Simulation summary

When the recoil ejection of O from the surface of bare amorphous HfO2 (1.19 nm² slab at 0 K, outermost O with 2 bonds to substrate Hf, launched at 10.46 eV along the outward normal, single run) is calculated with r²SCAN molecular dynamics (remark: a learned potential made the glass), the attractive force drawing O back to the surface after 63.8 fs is 0.32 eV/Å.

We ran harmonic transition-state theory on optB88-vdW//rev-vdW-DF2 on *SiClCH3 decomposition to *CH3 + *SiCl over the Si-terminated (021) facet of ZrSi2 (lattice constants c < a < b) (remark: the same calculation in rev-vdW-DF2 missed its lab check on barriers) and found that its log10(kf/s⁻¹) at 200 °C is -2.3, its log10(kf/s⁻¹) at 300 °C is 0.3, its log10(kf/s⁻¹) at 400 °C is 2.1 and its log10 kb (s⁻¹ per site, unit coverages) at 300 °C is -3.7.

We ran r²SCAN-D4//ωB97X-D3(BJ) on the gas-phase dissociative ionization e⁻ + Mo(NtBu)Br → MoBr + NtBu⁺ (rearranged) + 2 e⁻ (remark: not checked against measurements) and found that its thermodynamic threshold energy at 0 K is 10.42 eV.

We ran r²SCAN ΔSCF on r²SCAN+rVV10 geometries on a C atom (in C4F6; bonded to 2 F and C) of reacted hexafluorobutadiene (inserted into a surface Si-O bond) on dehydrated amorphous SiO2 with strained, exposed Si sites and 1.4 free OH/nm² (at a coverage of 0.69/nm²) (remark: its lab check passed, but had no case like this; one small patch, and a learned potential made the glass; the surface is metastable, as it has a lower form; other products may be lower) and found that its EB(C 1s) (adsorbate-free surface E_vac = 0, calibrated to one experimental line) is 295.46 eV.

When monoclinic (P21/c) HfO2 with Y on 6.25% of the cation sites and compensating vacancies on 1.56% of the O sites (clamped to the polar phase's (111) plane at +3% biaxial strain, in its own lowest orientation, one quasi-random Hf30Y2O63 cell) is calculated with r²SCAN+rVV10, the unit-cell volume per cation site is 33.97 Å^3 and the (σxx + σyy)/2 with z along the plane normal, tensile positive is 0.4 GPa.

We ran transition-state theory on optB88-vdW//r²SCAN+rVV10 on the reaction [C5H5N]* + Ru(dmbd)(CO)3 → [C5H5N]Ru(dmbd)(CO)2* + CO (Ru(dmbd)(CO)3 = tricarbonyl(2,3-dimethylbutadiene)ruthenium) at a full inhibitor layer of pyridine (bound by pyridine → pyridine*; 2.5 per nm²) on bare Ru(0001) surface (1.57 nm² supercell, gas pressure 10 Pa) (remark: not checked against measurements; from a constrained structure, not a true saddle; with estimated vibrations) and found that its activation energy of the reaction from the adsorbed state, from the local Arrhenius slope at 250 °C is 1.62 eV, its log10(k/s⁻¹) from the adsorbed state at 250 °C is -3.9, its log10(k_rev/s⁻¹) at 250 °C is 9.7 and its log10 of the reaction probability per surface collision at 250 °C is -15.4.

When the step Si3H8* + F* → SiH3SiH2SiH2* + HF* on NbSi2(10-12) with Si termination is calculated with r²SCAN+rVV10//rev-vdW-DF2 (remark: not checked against measurements), the energy change of the surface reaction, each species adsorbed on its own is 0.82 eV.

We ran ωB97M-V//ωB97X-D3(BJ) on the gas-phase H-loss channel [IrO2H2]⁺ → [IrO2H]⁺ + H (remark: not checked against measurements; unsure, as CCSD(T) disagrees) and found that its fragmentation energy at 0 K is 3.39 eV.

We ran CCSD(T)//ωB97X-D3(BJ) on the gas-phase dissociative ionization e⁻ + CF3OCH3 → CF3OCH2 + H⁺ + 2 e⁻ (parent molecule: methyl trifluoromethyl ether) and found that its thermodynamic threshold energy at 0 K is 17.88 eV.

When the product complex of the gas-phase reaction RuCp2 + SiCl(OSiH3)3 → RuCpCl + Si(OSiH3)3(cyclo[CHCHCHCHCH]) (singlet; second reactant: a molecular model of a chloride; surface modeled: silica) is calculated with PW6B95-D3(BJ)//ωB97X-D3(BJ) (remark: not checked against measurements), the relative enthalpy ΔH at 298 K (isolated reactants taken as zero) is 124.8 kJ/mol.

We ran DFT-PBEsol on Pd at the coincidence interface of Cu(111) with Si-terminated 3C-SiC(111) (one solute atom per 0.72 nm², matched at 13:9 surface cells, rotated by 13.9°, SiC strained by -1.4% and -1.4%) (remark: the same calculation in r2SCAN missed its lab check; an idealized interface, with no sites tried inside the SiC; the conductor would break within itself first; includes a transfer of charge that parted faces wouldn't have) and found that its change in Griffith work of interfacial separation per solute atom (Rice-Wang, negative if embrittling), solute on the SiC fracture surface is -0.47 eV.

When the gas-phase reaction Bi(NMe2) → Bi + NMe2 is calculated with ωB97M-V//PBE0-D3(BJ) (remark: not checked against measurements; a ground state's spin is unsure), the bond dissociation enthalpy at 298 K is 143.0 kJ/mol, the ΔrG (298 K, 1 bar) is 107 kJ/mol, the ΔrG (500 K, 1 bar) is 83 kJ/mol and the ΔrG (700 K, 1 bar) is 60 kJ/mol.

We ran harmonic transition-state theory on RPBE//rev-vdW-DF2 on the reaction H2O* + Cl* → HCl* + OH* on Al/Rh-terminated RhAl(110) and found that its log10 k_fwd (s⁻¹ per site, unit coverages) at 200 °C is 5.0, its log10 k_fwd (s⁻¹ per site, unit coverages) at 300 °C is 6.5, its log10 k_fwd (s⁻¹ per site, unit coverages) at 400 °C is 7.6 and its log10 kb (s⁻¹ per site, unit coverages) at 300 °C is 11.7.

When a Zn atom (bonded to 5 O; to 4 O without the defect; 3.70 Å from the defect) at an O vacancy holding one H (charge -1; as H on metal; the missing O was bonded to 3 Ga; nearest metals Ga at 1.8 Å, Ga at 2.0 Å, Ga at 2.3 Å, In at 2.8 Å and Ga at 2.9 Å) in amorphous phase of In-Ga-Zn-O with 1:4:1 cation stoichiometry is calculated with LAK on r²SCAN geometries (remark: such values missed their lab check; a learned potential made the glass; metals trap two of the electrons, and in HSE06 such forms are almost never as stable as charge +1; includes a lasting rearrangement of the glass), the C_Q (e²qQ/h) of ⁶⁷Zn is 27.9 MHz.

When an In atom (bonded to 5 O and 1 H; to 6 O without the defect; 2.03 Å from the defect) at interstitial H (charge -1; as H on metal; nearest metals In at 1.9 Å, In at 2.0 Å, In at 2.7 Å, In at 2.9 Å and In at 3.4 Å) in amorphous In-Zn mixed oxide with a molar In-to-Zn ratio of 5:1 is calculated with LAK on r²SCAN geometries (remark: such values missed their lab check, which had only other elements; a learned potential made the glass; usually not the lowest form at this charge; includes a lasting rearrangement of the glass), the ¹¹⁵In quadrupole coupling C_Q (eQV_zz/h) is -162 MHz.

We ran scalar-relativistic MP2 on an isolated pair of neutral Mg and Se atoms (lowest electronic state found, head-on collision, by centre-of-mass energy) (remark: not checked against measurements) and found that its distance of closest approach at 1 eV is 1.760 Å, its distance of closest approach at 3 eV is 1.664 Å, its distance of closest approach at 10 eV is 1.468 Å, its distance of closest approach at 30 eV is 1.207 Å, its distance of closest approach at 100 eV is 0.909 Å and its distance of closest approach at 300 eV is 0.689 Å.